Crystal  Space group  Method  Result
La2MnRuO6  R-3  r²SCAN+U  calculated density 6.95 g/cm3; formation energy with respect to competing phases 19 meV per atom
Na2Ba2OTe2  I4/mmm  r²SCAN+rVV10  calculated density 4.73 g/cm3; atomization energy per atom 3.97 eV per atom
CaBe2Ge2-type BaPt2As2  -  r2SCAN  calculated density 10.68 g/cm3; formation energy with respect to competing phases 70 meV per atom; atomization energy per atom 4.67 eV per atom; N(E_F) 0.61 per eV per atom
Gd4C2SeF2  R-3m  r2SCAN  net spin moment 0.00 μB/atom